Simulation summary

crystal & case & functional & remark & O 1s binding energy minus that of O bonded to O in gaseous O₃ [eV] \\
\hline
aminated monoclinic HfO₂(001) (bridging NH₂: 3.8 nm⁻², bridging OH: 3.8 nm⁻²) & O atom (bonded to O, and to Hf of the surface; accepting an H bond from N) of intact adsorbed O3, surface concentration Γ = 0.95 nm⁻² & PBEsol ΔSCF on r2SCAN+rVV10 geometries & not checked against measurements; the surface is metastable, as it has a lower form; at best metastable, as a reacted form is lower; a bond of the surface opens & -5.87 \\